Li₃AgHg in C2/c
functional: DFT (r2SCAN)
number of electrons in occupied 4d states per Ag atom: 9.9
centre of gravity of the occupied Ag 4d states with respect to the Fermi energy: -4.82 eV
number of electrons in occupied 5d states per Hg atom: 9.9
centre of gravity of the occupied Hg 5d states with respect to the Fermi energy: -7.71 eV

Tl₂BrF₃ in C2/m
functional: r²SCAN+rVV10
electron effective mass at 13° from [10−1]: 0.55 m0
effective electron mass in the b direction: 0.70 m0
me* at 28° from the (100) plane normal: 0.75 m0